crystal  space group  case  method  remark  result
sapphire (Al2O3)  -  complex formed by gallium on the aluminum site and an oxygen interstitial (Ga_{Al}–O_{i}), charge +1, spin 1/2, about C1 symmetry, nucleus: O with 4 Al at 1.85 to 2.05 Å, 2.26 Å from the atom with the most spin  HSE06  -  isotropic hyperfine parameter a for ¹⁷O -26.5 MHz; anisotropic ¹⁷O hyperfine coupling constant b (A∥ = a + 2b) -19.8 MHz; e²qQ/h for ¹⁷O 1.69 MHz; ηQ 0.46; atomic spin population (Voronoi partitioning) 0.112 electrons; local s-channel spin population (PAW-sphere projection) 0.004 electrons
monoclinic ZrO2  P21/c  Nb on Zr's site next to a vacancy of O, charge -1, spin 1, on the O site with 4 Zr at a mean 2.21 Å, about C1 symmetry, nucleus: O with 3 Zr at 2.05 to 2.15 Å, 3.58 Å from the atom with the most spin  PBEsol on HSE06 geometries  -  isotropic hyperfine parameter a for ¹⁷O -2.56 MHz; anisotropic ¹⁷O hyperfine coupling constant b (A∥ = a + 2b) -1.55 MHz; e²qQ/h for ¹⁷O -0.58 MHz; atomic spin population (Voronoi partitioning) 0.034 electrons
B1 MgO  -  complex formed by fluorine on the oxygen site and titanium on the magnesium site (F_{O}–Ti_{Mg}), charge +1, spin 1, about C4v symmetry, nucleus: O with 5 Mg at 2.05 to 2.11 Å and 1 Ti at 2.16 Å, 2.16 Å from the atom with the most spin  r²SCAN on HSE06 geometries  in a test radical the isotropic part was over 25% off the all-electron value  isotropic hyperfine parameter a for ¹⁷O -2.42 MHz; anisotropic ¹⁷O hyperfine coupling constant b (A∥ = a + 2b) 1.77 MHz
bixbyite In2O3  Ia-3, #206  interstitial nitrogen (N_{i}), charge +2, spin 1/2, about C1 symmetry, nucleus: O with 1 N at 1.34 Å and 2 In at 2.21 to 2.27 Å, 1.34 Å from the atom with the most spin  DD-PBE0 on HSE06 geometries  -  isotropic hyperfine parameter a for ¹⁷O -14.2 MHz; anisotropic ¹⁷O hyperfine coupling constant b (A∥ = a + 2b) -26.6 MHz; e²qQ/h for ¹⁷O -10.9 MHz; atomic spin population (Voronoi partitioning) 0.141 electrons
cubic Y2O3  -  complex formed by germanium on the yttrium site and an oxygen interstitial (Ge_{Y}–O_{i}), charge 0, spin 1/2, on the Y site with 6 O at a mean 2.28 Å, about C1 symmetry, nucleus: O with 3 Y at 2.17 to 2.44 Å and 1 O at 2.19 Å, part of the defect and with the most spin  PBEsol on HSE06 geometries  this charge is never the stable one  isotropic hyperfine parameter a for ¹⁷O -27.0 MHz; anisotropic ¹⁷O hyperfine coupling constant b (A∥ = a + 2b) -98.0 MHz; e²qQ/h for ¹⁷O -9.57 MHz; atomic spin population (Voronoi partitioning) 0.630 electrons
zircon-type HfSiO4  -  complex formed by fluorine on the oxygen site and interstitial hydrogen (F_{O}–H_{i}), charge -1, spin 1/2, about C1 symmetry, nucleus: O with 1 Si at 1.65 Å and 2 Hf at 2.16 to 2.22 Å, 4.43 Å from the atom with the most spin  DD-PBE0 on HSE06 geometries  this charge is never the stable one  isotropic hyperfine parameter a for ¹⁷O -9.02 MHz; anisotropic ¹⁷O hyperfine coupling constant b (A∥ = a + 2b) -0.38 MHz; atomic spin population (Voronoi partitioning) 0.002 electrons
HfO2  Pca21  interstitial O next to interstitial O, charge -1, spin 1/2, about C1 symmetry, nucleus: O with 3 Hf at 2.04 to 2.17 Å, 2.51 Å from the atom with the most spin  r²SCAN on HSE06 geometries  this charge is never the stable one; the electron may be partly the host's own; in a test radical the isotropic part was over 25% off the all-electron value  isotropic hyperfine parameter a for ¹⁷O -8.66 MHz; anisotropic ¹⁷O hyperfine coupling constant b (A∥ = a + 2b) -6.80 MHz
quartz (SiO2)  P3_221, #154  complex formed by germanium on the silicon site and interstitial copper (Ge_{Si}–Cu_{i}), charge +2, spin 1/2, about C1 symmetry, nucleus: O with 2 Si at 1.68 to 1.69 Å and 1 Cu at 1.90 Å, 1.9 Å from the atom with the most spin  r²SCAN on HSE06 geometries  in a test radical the isotropic part was over 25% off the all-electron value  isotropic hyperfine parameter a for ¹⁷O -30.8 MHz; anisotropic ¹⁷O hyperfine coupling constant b (A∥ = a + 2b) -12.2 MHz
rutile GeO2  -  complex formed by arsenic on the germanium site and arsenic on the germanium site (As_{Ge}–As_{Ge}), charge +1, spin 1/2, about C2v symmetry, nucleus: O with 1 As at 1.88 Å and 2 Ge at 1.88 to 1.93 Å, 1.88 Å from the atom with the most spin, mean of 2 alike  HSE06  this charge is never the stable one  isotropic hyperfine parameter a for ¹⁷O -86.3 MHz; anisotropic ¹⁷O hyperfine coupling constant b (A∥ = a + 2b) -14.1 MHz; e²qQ/h for ¹⁷O 8.45 MHz; ηQ 0.22; atomic spin population (Voronoi partitioning) 0.084 electrons; local s-channel spin population (PAW-sphere projection) 0.010 electrons
A-La2O3  -  complex formed by nitrogen on the oxygen site and nitrogen on the oxygen site (N_{O}–N_{O}), charge +2, spin 1, on the O site with 6 La at a mean 2.73 Å and the O site with 4 La at a mean 2.39 Å, about Cs symmetry, nucleus: O with 4 La at 2.36 to 2.42 Å, 3.15 Å from the atom with the most spin, mean of 2 alike  PBEsol on HSE06 geometries  -  isotropic hyperfine parameter a for ¹⁷O -1.13 MHz; anisotropic ¹⁷O hyperfine coupling constant b (A∥ = a + 2b) -0.86 MHz; atomic spin population (Voronoi partitioning) 0.019 electrons
wurtzite ZnO  -  nickel on the zinc site (Ni_{Zn}), charge 0, spin 1, about Cs symmetry, nucleus: O with 3 Zn at 1.96 to 1.97 Å and 1 Ni at 1.99 Å, 1.99 Å from the atom with the most spin  DD-PBE0 on HSE06 geometries  rough, as it's sensitive to the k-mesh  isotropic hyperfine parameter a for ¹⁷O -1.20 MHz; anisotropic ¹⁷O hyperfine coupling constant b (A∥ = a + 2b) 1.20 MHz
ZrHfO4  Pc, #7  complex formed by scandium on the hafnium site and interstitial hydrogen (Sc_{Hf}–H_{i}), polar orthorhombic phase, Hf and Zr in alternate (001) planes, charge +1, spin 1/2, about C1 symmetry, nucleus: O with 1 Hf at 2.03 Å, 1 Sc at 2.11 Å and 1 Zr at 2.16 Å, 2.65 Å from the atom with the most spin  HSE06  -  isotropic hyperfine parameter a for ¹⁷O -8.94 MHz; anisotropic ¹⁷O hyperfine coupling constant b (A∥ = a + 2b) -9.36 MHz; atomic spin population (Voronoi partitioning) 0.053 electrons; local s-channel spin population (PAW-sphere projection) 0.002 electrons; p-orbital spin population in the atom's PAW sphere 0.048 electrons